DFT results

Task: estimate the DFT (r2SCAN) result for the In₂CuAsSe₂ (100) surface (I4̄m2) (8.4 Å film).
Answer: CBM depth below vacuum 4.43 eV

Q: What does r2SCAN+SOC give for Ir-site Cu in Ga₂Ir₂LaSr (P3̄m1) (1 in 8) (remark: doubtful: it includes the strain energy of another functional's geometry)?
A: The energy of substitution is 0.82 eV.

Q: What does DFT (r2SCAN) give for the Cu₂SiS₃ (100) surface (Cmc2₁) (5.4 Å film)?
A: The ionisation energy is 5.27 eV.

Q: What does DFT-LDA give for the (001) surface of Fe2IrRh6 (C2/m) (6.4 Å film)?
A: The vacuum work function is 5.17 eV.

Q: What does DFT-LDA give for the (110) surface of Y5Cu4Ga (P4/mmm) (9.7 Å film)?
A: The vacuum work function is 3.56 eV.

Q: What does HISS give for the Ti₅Mg (112̄0) surface (P6̄m2) (5.8 Å film)?
A: The vacuum work function is 3.46 eV.

Task: estimate the hybrid DFT (HSE06) result for the (10-10) surface of In2Ga4As3Sb3 (P31m) (12.7 Å film).
Answer: ionisation energy 4.99 eV

Task: estimate the TM result for ZrHf₃Mg₃ (P6₃/m).
Answer: electronic DOS in a window of about ±0.4 eV centered on the Fermi energy 0.850 states/eV per atom

Q: What does revTPSS give for a neutral Ta-site vacancy (site 3 of 7) in Nb₃Ta₁₃ (Amm2) (32-atom cell) (remark: doubtful)?
A: The electronic DOS in a window of about ±0.4 eV centered on the Fermi energy is 1.217 states/eV per atom.

Q: What does hybrid DFT (HSE06) give for the Cu₂O (311) surface (Pn3̄m) (5.1 Å film)?
A: The ionisation energy is 6.09 eV.
Experimentally, Cu2O (Pn-3m) has an ionisation energy of 5.4 eV.

Task: estimate the DFT (PBEsol) result for Mg₆S₅Te (C222).
Answer: calculated electronic band gap 2.44 eV

Task: estimate the EAM (force field) result for Co2Pd3Ni (P3m1) (remark: without LO-TO splitting).
Answer: ω_max(Γ) 294 1/cm

Q: What does MACE-MPA-0 (machine-learned potential) give for Sc-site Mn in SnNiPtSc (F4̄3m) (1 in 8)?
A: The energy of substitution is 1.80 eV.

Task: estimate the DFT (r2SCAN) result for Al-site Sn in AlCuIrNb (F4̄3m) (1 in 8).
Answer: calculated energy of the lowest unoccupied state relative to the highest occupied state 0.000 eV

Task: estimate the TASK result for the Y₃Te₂Se (110) surface (I4/mmm) (11.8 Å film).
Answer: vacuum work function 2.41 eV

Q: What does LDA (VWN) give for the RuCrNb₂ (110) surface (P4/mmm) (8.7 Å film)?
A: The calculated electronic band gap is 0.00 eV.

Q: What does optPBE-vdW give for GaCu₂AuTe₄ (I4̄2m)?
A: The electronic DOS in a window of about ±0.4 eV centered on the Fermi energy is 0.537 states/eV per atom.

Q: What does DFT (PBEsol) give for the (111) surface of Cu3Sn (Pm-3m) (6.6 Å film) (remark: doubtful)?
A: The electronic DOS in a window of about ±0.2 eV centered on the Fermi energy is 0.318 states/eV per atom.

Task: estimate the SCAN result for Na₃SbO₄ (P4₁22).
Answer: calculated electronic band gap 2.93 eV

Q: What does BEEF-vdW give for the Rh₃Mn₂Ge (112̄0) surface (P3̄m1) (8.5 Å film)?
A: The vacuum work function is 4.83 eV.

Q: What does hybrid DFT (HSE06) give for a (101̄0)-cut slab of InNi₂Mg (about 11 Å thick (on the ordered crystal's own axes), with Tl for the outermost In)?
A: The electronic DOS in a window of about ±0.2 eV centered on the Fermi energy is 0.454 states/eV per atom.

Task: estimate the DFT (PBEsol) result for MgZnGa (C2/m).
Answer: bulk modulus 62 GPa

Task: estimate the mBEEF result for RuNdAsO (P4/nmm).
Answer: volume 17.4 Å³ per atom

Q: What does DFT (PBEsol) give for a neutral Cd-site vacancy (site 2 of 3) in Zn₄Cd₃O₇ (R3m) (42-atom cell) (remark: doubtful: the moment doesn't fit the electron count, so bands are partly filled on this k-mesh)?
A: The cell spin magnetic moment is 1.408 Bohr magnetons and the maximum site-projected spin moment is 0.380 Bohr magnetons.